Relaxed structures from a DFT study of Cu on Al's site at the Al core of the 30° Shockley partial in AlSb (F-43m)

They can include metastable forms and reference structures, such as a clean host or a free molecule. Learned potentials proposed many of the starting structures, and made any amorphous part.

The defect in the dipole's cell (Al287CuSb288, charge -2), relaxed in r2SCAN:
576
Lattice="23.3494 -21.4254 1.0394 22.1577 21.4254 -0.9375 0 0 17.4789" pbc="T T T"
Sb 13.613 10.264 -0.402
Al 31.295 11.136 -0.328
Al 16.154 11.164 -0.262
Sb 18.732 6.686 -0.211
Sb 26.313 6.665 -0.178
Al 28.83 7.548 -0.236
Al 21.262 7.568 -0.175
Sb 21.228 10.24 -0.189
Sb 28.791 10.223 -0.24
Al 23.753 11.125 -0.184
Sb 16.165 13.834 -0.233
Al 18.7 14.715 -0.155
Al 26.268 14.687 -0.178
Sb 23.875 3.103 -0.091
Al 18.804 4.016 -0.139
Al 26.393 3.991 -0.117
Sb 23.752 13.799 -0.145
Sb 18.763 17.387 -0.062
Sb 26.297 17.364 -0.094
Al 24.007 0.43 0.04
Al 16.574 0.461 0.047
Al 21.297 18.274 -0.036
Sb 14.118 -0.485 0.137
Al 29.279 -3.127 0.248
Al 14.141 -3.167 0.3
Sb 34.575 -3.86 0.393
Al 11.684 -6.868 0.502
Al 34.436 -6.527 0.507
Sb 11.712 -4.237 0.509
Sb 9.135 -7.632 0.644
Al 6.639 -3.15 0.774
Cu 37.012 -3.08 0.9
Sb 6.695 -0.456 0.934
Al 4.243 0.485 1.047
Sb 44.887 -0.468 1.17
Al 42.372 0.421 1.239
Sb 4.606 3.143 1.322
Sb 37.195 -0.538 1.408
Al 7.173 4.018 1.395
Sb 7.239 6.696 1.494
Al 37.583 4.071 1.622
Sb 37.619 6.739 1.661
Al 9.79 7.565 1.699
Sb 12.441 3.079 1.825
Sb 35.074 3.258 1.816
Al 32.591 7.612 1.808
Sb 32.568 10.276 1.833
Al 12.348 11.216 1.752
Sb 14.912 6.69 1.866
Sb 30.098 6.672 1.939
Sb 17.428 10.252 1.934
Sb 10.436 -0.667 1.999
Al 14.969 4.015 1.952
Al 30.171 3.992 2.003
Sb 22.529 6.671 2.017
Al 17.45 7.58 1.959
Al 25.051 7.555 2.008
Sb 25.014 10.228 1.996
Al 19.96 11.14 1.993
Al 27.532 11.111 1.953
Sb 19.971 13.813 2.03
Sb 27.52 13.784 1.988
Sb 32.777 -0.459 2.123
Sb 20.079 3.114 2.068
Sb 27.66 3.102 2.07
Al 22.604 3.998 2.082
Al 22.496 14.7 2.051
Sb 22.552 17.376 2.14
Al 25.073 18.279 2.117
Sb 25.309 -0.461 2.219
Al 20.242 0.447 2.243
Al 27.827 0.426 2.179
Sb 17.732 -0.448 2.292
Al 12.82 0.453 2.253
Sb 20.393 -18.313 2.402
Al 22.905 -17.4 2.362
Sb 22.988 -14.72 2.444
Al 22.991 -6.689 2.448
Sb 22.929 -4.015 2.374
Al 17.878 -3.121 2.404
Al 25.454 -3.132 2.378
Al 17.969 -13.808 2.51
Al 25.513 -13.826 2.453
Sb 17.976 -11.134 2.536
Sb 25.545 -11.148 2.482
Al 28.078 -10.257 2.527
Al 20.492 -10.249 2.486
Sb 20.47 -7.575 2.466
Sb 28.075 -7.581 2.497
Sb 15.377 -4.03 2.5
Sb 30.574 -4.003 2.474
Al 33.132 -3.106 2.46
Al 15.42 -6.707 2.551
Al 30.611 -6.678 2.567
Al 10.398 -3.282 2.621
Al 35.126 0.699 2.578
Sb 33.172 -11.167 2.684
Al 12.935 -10.291 2.677
Sb 12.92 -7.626 2.712
Sb 35.729 -7.522 2.713
Al 7.872 -6.757 2.843
Sb 7.885 -4.092 2.906
Al 38.276 -6.615 2.989
Sb 38.271 -3.963 2.957
Al 8.16 0.461 3.003
Al 40.814 -3.173 3.182
Sb 3.075 -0.462 3.24
Al 0.576 0.45 3.302
Sb 41.131 -0.489 3.408
Al 38.621 0.394 3.462
Sb 8.5 3.087 3.563
Sb 38.804 3.101 3.76
Al 11.077 3.921 3.942
Sb 11.076 6.623 3.914
Al 36.367 7.607 3.864
Al 33.876 4.171 4.007
Sb 33.829 6.815 4.002
Al 13.611 7.571 4.026
Sb 13.613 10.262 3.962
Al 31.31 11.136 4.038
Al 28.838 7.561 4.129
Sb 28.798 10.235 4.127
Al 16.157 11.149 4.113
Sb 16.174 13.821 4.133
Sb 16.257 3.117 4.178
Sb 31.432 3.099 4.177
Al 18.795 4.004 4.234
Al 26.395 3.992 4.247
Sb 18.726 6.677 4.159
Sb 26.323 6.668 4.189
Al 21.257 7.563 4.195
Sb 21.231 10.237 4.178
Al 23.756 11.126 4.185
Sb 23.765 13.803 4.221
Al 18.707 14.706 4.223
Al 26.285 14.696 4.19
Al 31.543 0.396 4.317
Sb 23.88 3.106 4.275
Sb 18.771 17.38 4.315
Sb 26.34 17.377 4.27
Al 21.298 18.276 4.343
Sb 21.54 -0.454 4.416
Sb 29.031 -0.464 4.41
Al 24.047 0.435 4.395
Al 16.409 0.454 4.444
Sb 24.16 -18.294 4.541
Al 19.138 -17.403 4.601
Al 26.693 -17.386 4.554
Sb 26.779 -14.709 4.641
Al 21.728 -13.824 4.636
Sb 24.259 -7.58 4.642
Sb 19.15 -4.018 4.585
Sb 26.731 -4.023 4.587
Al 21.662 -3.126 4.551
Al 29.264 -3.129 4.619
Sb 13.879 -0.467 4.563
Sb 19.214 -14.72 4.677
Al 29.318 -13.818 4.708
Sb 21.75 -11.145 4.668
Sb 29.362 -11.137 4.726
Al 16.718 -10.256 4.733
Al 24.274 -10.255 4.663
Sb 16.696 -7.585 4.721
Al 19.208 -6.691 4.653
Al 26.79 -6.696 4.667
Al 14.098 -3.137 4.674
Sb 14.213 -11.16 4.831
Al 31.904 -10.237 4.841
Sb 31.926 -7.547 4.779
Sb 34.503 -3.895 4.751
Al 11.625 -6.696 4.879
Al 34.468 -6.591 4.865
Sb 11.59 -3.997 4.893
Sb 9.129 -7.619 5.012
Al 6.705 -3.156 5.138
Al 37.122 -3.127 5.201
Sb 6.974 -0.472 5.244
Al 35.131 0.707 5.202
Al 4.441 0.454 5.377
Sb 44.814 -0.464 5.566
Al 42.306 0.438 5.63
Sb 37.441 -0.485 5.709
Sb 4.637 3.128 5.681
Al 7.192 4.008 5.744
Sb 7.249 6.69 5.851
Al 37.608 4.077 5.957
Sb 37.626 6.742 6.031
Sb 35.121 3.224 6.135
Al 9.796 7.56 6.061
Al 12.351 11.191 6.124
Sb 12.399 3.052 6.218
Sb 14.899 6.67 6.24
Al 32.583 7.625 6.211
Sb 32.565 10.286 6.218
Al 14.946 3.988 6.33
Al 30.158 3.998 6.341
Sb 30.091 6.678 6.31
Al 17.443 7.56 6.331
Sb 17.43 10.234 6.303
Al 27.532 11.107 6.324
Sb 20.086 3.114 6.434
Sb 27.65 3.103 6.44
Al 22.609 3.998 6.449
Sb 22.532 6.67 6.384
Al 25.054 7.552 6.373
Sb 25.014 10.225 6.365
Al 19.963 11.126 6.362
Sb 19.983 13.801 6.396
Sb 27.516 13.778 6.363
Al 22.507 14.696 6.416
Sb 32.973 -0.395 6.468
Sb 22.57 17.373 6.502
Al 25.089 18.284 6.474
Sb 17.761 -0.454 6.593
Sb 25.276 -0.464 6.61
Al 20.264 0.446 6.575
Al 27.782 0.428 6.579
Al 22.899 -17.395 6.735
Sb 20.38 -18.303 6.773
Sb 22.984 -14.716 6.815
Al 25.51 -13.816 6.824
Sb 20.467 -7.575 6.843
Al 22.989 -6.691 6.822
Sb 15.378 -4.037 6.841
Sb 22.925 -4.017 6.752
Sb 30.599 -3.985 6.836
Al 17.879 -3.126 6.758
Al 25.448 -3.134 6.753
Al 12.664 0.434 6.806
Al 17.976 -13.807 6.876
Sb 17.977 -11.134 6.911
Sb 25.548 -11.138 6.852
Al 20.493 -10.249 6.859
Al 28.083 -10.248 6.899
Sb 28.086 -7.569 6.866
Al 15.425 -6.711 6.906
Al 30.628 -6.667 6.938
Al 33.146 -3.05 6.863
Al 12.934 -10.294 7.014
Sb 12.923 -7.631 7.007
Sb 33.171 -11.171 7.052
Sb 35.718 -7.542 7.101
Al 7.867 -6.768 7.222
Al 10.373 -3.277 7.196
Sb 7.864 -4.106 7.313
Al 38.271 -6.686 7.355
Sb 38.307 -4.008 7.463
Sb 3.123 -0.454 7.533
Al 40.865 -3.142 7.552
Al 0.619 0.454 7.619
Al 8 0.489 7.559
Sb 10.369 -0.66 7.812
Sb 41.053 -0.46 7.825
Al 38.537 0.459 7.957
Sb 8.461 3.117 7.954
Sb 38.783 3.14 8.139
Al 36.362 7.612 8.233
Al 11.054 3.935 8.324
Al 33.878 4.045 8.348
Sb 11.066 6.633 8.288
Sb 13.614 10.257 8.336
Sb 33.854 6.722 8.358
Al 13.607 7.566 8.397
Al 31.294 11.137 8.413
Sb 16.278 3.116 8.544
Sb 31.398 3.125 8.535
Sb 18.735 6.679 8.529
Al 28.829 7.549 8.503
Sb 21.233 10.235 8.55
Sb 28.791 10.223 8.5
Al 16.16 11.137 8.476
Sb 16.185 13.813 8.503
Al 31.624 0.457 8.613
Sb 23.874 3.104 8.648
Al 18.805 4.011 8.601
Al 26.392 3.991 8.621
Sb 26.312 6.665 8.562
Al 21.264 7.563 8.564
Al 23.757 11.122 8.555
Sb 23.758 13.797 8.594
Al 18.723 14.699 8.584
Al 26.273 14.687 8.561
Sb 26.302 17.363 8.645
Sb 29.106 -0.454 8.745
Sb 18.792 17.375 8.68
Al 21.326 18.278 8.706
Sb 21.491 -0.453 8.798
Al 24.006 0.431 8.778
Al 16.574 0.46 8.786
Sb 24.172 -18.293 8.901
Al 26.706 -17.389 8.91
Al 21.645 -3.125 8.921
Sb 14.118 -0.486 8.876
Al 19.14 -17.404 8.98
Sb 26.784 -14.712 9.001
Al 21.726 -13.826 9.009
Sb 21.753 -11.146 9.038
Al 24.277 -10.254 9.035
Sb 24.266 -7.578 9.011
Al 19.194 -6.689 9.025
Al 26.798 -6.69 9.036
Sb 19.13 -4.014 8.957
Sb 26.746 -4.015 8.952
Al 14.141 -3.168 9.04
Al 29.283 -3.122 8.987
Sb 19.21 -14.721 9.05
Al 29.325 -13.83 9.071
Sb 29.362 -11.146 9.094
Al 16.706 -10.258 9.103
Sb 16.678 -7.582 9.094
Sb 34.468 -3.905 9.149
Sb 14.189 -11.14 9.201
Al 31.904 -10.247 9.214
Sb 31.917 -7.554 9.156
Al 11.683 -6.868 9.241
Sb 11.711 -4.237 9.249
Al 34.457 -6.606 9.257
Sb 9.135 -7.632 9.384
Al 6.644 -3.15 9.513
Al 37.038 -3.074 9.648
Sb 6.696 -0.456 9.674
Al 4.244 0.485 9.788
Sb 44.895 -0.465 9.91
Al 42.387 0.436 9.979
Sb 37.202 -0.412 10.119
Sb 4.607 3.143 10.062
Al 7.173 4.016 10.134
Sb 7.238 6.695 10.234
Al 37.582 4.065 10.363
Sb 37.617 6.733 10.4
Al 9.79 7.558 10.44
Al 32.59 7.611 10.548
Al 12.349 11.185 10.499
Sb 12.44 3.078 10.565
Sb 35.074 3.246 10.554
Sb 14.912 6.687 10.607
Sb 32.567 10.275 10.573
Sb 10.436 -0.667 10.739
Al 14.969 4.012 10.691
Al 30.169 3.992 10.745
Sb 30.096 6.672 10.68
Al 17.452 7.57 10.698
Al 25.051 7.554 10.748
Sb 17.433 10.242 10.674
Sb 25.014 10.227 10.737
Al 19.965 11.132 10.732
Al 27.532 11.111 10.693
Sb 27.521 13.784 10.729
Sb 20.079 3.113 10.809
Sb 27.658 3.102 10.809
Al 22.604 3.997 10.822
Sb 22.529 6.67 10.758
Sb 19.98 13.806 10.773
Al 22.505 14.697 10.789
Sb 32.746 -0.463 10.862
Al 27.822 0.428 10.921
Sb 22.564 17.373 10.883
Al 25.082 18.279 10.857
Sb 25.305 -0.461 10.958
Sb 17.732 -0.448 11.032
Al 20.241 0.446 10.984
Al 12.82 0.452 10.993
Sb 20.396 -18.304 11.141
Al 22.913 -17.397 11.102
Sb 22.927 -4.016 11.112
Al 17.877 -3.121 11.144
Al 25.452 -3.133 11.115
Sb 22.988 -14.719 11.184
Al 17.969 -13.814 11.25
Al 25.515 -13.825 11.192
Sb 25.546 -11.147 11.222
Al 20.49 -10.252 11.225
Sb 20.468 -7.577 11.205
Sb 28.075 -7.581 11.237
Al 22.99 -6.69 11.187
Sb 15.376 -4.031 11.24
Sb 30.572 -4.009 11.216
Sb 17.974 -11.139 11.275
Al 28.079 -10.258 11.268
Al 15.419 -6.707 11.291
Al 30.613 -6.686 11.32
Al 33.112 -3.089 11.286
Sb 33.168 -11.173 11.428
Al 12.934 -10.291 11.418
Al 10.399 -3.282 11.361
Al 35.064 0.703 11.376
Sb 12.919 -7.626 11.452
Sb 35.719 -7.548 11.48
Al 7.872 -6.756 11.583
Sb 7.886 -4.091 11.647
Al 38.275 -6.696 11.722
Al 8.16 0.46 11.743
Sb 38.319 -4.022 11.812
Al 40.882 -3.156 11.918
Sb 3.075 -0.462 11.98
Al 0.576 0.451 12.049
Sb 41.147 -0.481 12.149
Al 38.641 0.378 12.276
Sb 8.5 3.086 12.303
Sb 38.8 3.09 12.5
Al 36.367 7.603 12.605
Al 11.077 3.919 12.682
Sb 11.075 6.621 12.655
Sb 33.829 6.808 12.739
Sb 13.612 10.256 12.712
Al 33.875 4.163 12.753
Al 13.611 7.566 12.768
Al 16.156 11.144 12.845
Al 31.309 11.137 12.778
Sb 16.257 3.117 12.918
Sb 31.429 3.094 12.918
Sb 18.725 6.677 12.901
Sb 26.322 6.668 12.929
Al 21.257 7.563 12.936
Al 28.837 7.561 12.869
Sb 21.231 10.237 12.921
Sb 28.798 10.235 12.867
Al 23.756 11.126 12.926
Sb 16.173 13.816 12.882
Al 26.285 14.695 12.93
Sb 23.879 3.106 13.015
Al 18.794 4.004 12.975
Al 26.394 3.992 12.989
Sb 23.765 13.803 12.964
Al 18.707 14.705 12.957
Sb 26.34 17.376 13.013
Sb 29.024 -0.467 13.149
Al 24.047 0.435 13.136
Al 31.535 0.392 13.08
Sb 18.769 17.377 13.07
Al 21.297 18.273 13.079
Sb 21.539 -0.455 13.156
Al 16.409 0.454 13.184
Sb 24.16 -18.293 13.282
Al 19.14 -17.412 13.347
Al 26.694 -17.387 13.294
Sb 19.149 -4.019 13.324
Sb 26.726 -4.025 13.322
Al 21.662 -3.127 13.29
Sb 13.879 -0.466 13.303
Sb 19.21 -14.727 13.418
Sb 26.778 -14.71 13.381
Al 21.725 -13.829 13.377
Al 29.317 -13.82 13.449
Sb 21.747 -11.149 13.407
Al 24.271 -10.258 13.403
Sb 24.256 -7.583 13.38
Al 19.208 -6.692 13.392
Al 26.787 -6.699 13.408
Al 14.098 -3.137 13.414
Al 29.257 -3.132 13.368
Sb 29.36 -11.139 13.467
Al 16.718 -10.259 13.472
Sb 16.696 -7.587 13.46
Sb 31.922 -7.551 13.529
Sb 34.492 -3.899 13.534
Sb 14.212 -11.163 13.569
Al 31.903 -10.241 13.588
Al 11.624 -6.696 13.619
Al 34.465 -6.598 13.639
Sb 11.59 -3.997 13.633
Sb 9.129 -7.619 13.752
Al 6.705 -3.156 13.879
Sb 6.974 -0.472 13.983
Al 35.127 0.685 13.994
Al 37.107 -3.142 14.052
Al 4.44 0.453 14.119
Sb 44.807 -0.466 14.308
Al 42.296 0.431 14.407
Sb 4.636 3.127 14.421
Sb 37.44 -0.495 14.493
Al 7.191 4.007 14.484
Sb 7.248 6.688 14.591
Al 37.609 4.068 14.71
Sb 37.625 6.736 14.769
Al 9.795 7.561 14.802
Sb 35.118 3.217 14.88
Al 32.583 7.624 14.949
Al 12.346 11.206 14.868
Sb 12.4 3.053 14.958
Sb 14.899 6.671 14.982
Sb 30.091 6.677 15.048
Sb 17.424 10.244 15.045
Sb 32.565 10.285 14.955
Al 14.946 3.989 15.071
Al 30.158 3.997 15.085
Sb 22.531 6.671 15.126
Al 17.44 7.569 15.07
Al 25.053 7.553 15.114
Sb 25.012 10.226 15.106
Al 19.958 11.133 15.101
Al 27.53 11.107 15.064
Sb 19.974 13.806 15.14
Sb 27.515 13.779 15.104
Sb 32.961 -0.429 15.213
Sb 20.085 3.115 15.175
Sb 27.65 3.101 15.18
Al 22.609 3.998 15.19
Al 22.499 14.698 15.155
Sb 22.561 17.374 15.243
Al 25.081 18.283 15.213
Sb 17.762 -0.454 15.333
Al 20.264 0.447 15.316
Al 27.784 0.426 15.325
Sb 25.277 -0.465 15.35
Sb 20.377 -18.308 15.52
Al 22.896 -17.398 15.478
Sb 22.924 -4.018 15.49
Al 17.88 -3.126 15.497
Al 25.448 -3.135 15.492
Al 12.664 0.434 15.546
Sb 22.982 -14.719 15.556
Al 17.974 -13.811 15.619
Al 25.507 -13.819 15.564
Sb 17.976 -11.137 15.65
Sb 25.544 -11.142 15.591
Al 20.491 -10.251 15.598
Al 28.078 -10.251 15.64
Sb 20.466 -7.576 15.582
Sb 28.079 -7.574 15.605
Al 15.425 -6.711 15.645
Al 22.988 -6.692 15.561
Sb 15.379 -4.037 15.58
Sb 30.586 -3.99 15.571
Sb 12.924 -7.631 15.746
Al 30.618 -6.669 15.689
Al 33.144 -3.09 15.691
Sb 33.171 -11.172 15.796
Al 12.935 -10.294 15.752
Sb 35.722 -7.535 15.86
Al 10.372 -3.277 15.936
Al 7.866 -6.768 15.962
Al 38.271 -6.625 16.088
Sb 7.863 -4.106 16.054
Sb 38.234 -3.989 16.309
Al 40.784 -3.168 16.287
Sb 3.12 -0.455 16.272
Al 8 0.489 16.299
Al 0.614 0.45 16.362
Sb 10.369 -0.659 16.551
Sb 41.021 -0.477 16.574
Sb 8.462 3.117 16.694
Al 38.499 0.447 16.793
Sb 38.786 3.137 16.884
Sb 11.067 6.634 17.028
Al 36.364 7.612 16.973
Al 11.054 3.937 17.064
Al 33.877 4.05 17.095
Sb 33.854 6.726 17.094
Al 13.606 7.575 17.137
Sb 16.278 3.117 17.284
Sb 31.4 3.122 17.274
Al 31.637 0.454 17.366
Sb 21.492 -0.453 17.537
Sb 29.113 -0.456 17.485
Sb 24.169 -18.296 17.642
Al 26.702 -17.391 17.65
Al 19.134 -17.401 17.725
Sb 26.781 -14.715 17.741
Al 21.726 -13.823 17.75
Sb 19.132 -4.013 17.696
Sb 26.742 -4.015 17.692
Al 21.648 -3.125 17.661
Sb 19.211 -14.718 17.792
Al 29.321 -13.833 17.811
Sb 29.358 -11.151 17.833
Sb 21.753 -11.145 17.778
Al 16.706 -10.256 17.842
Al 24.276 -10.254 17.775
Sb 16.679 -7.581 17.833
Sb 24.265 -7.578 17.751
Al 19.195 -6.689 17.764
Al 26.796 -6.69 17.776
Sb 14.19 -11.139 17.939
Sb 31.919 -7.557 17.892
Al 31.896 -10.242 17.953
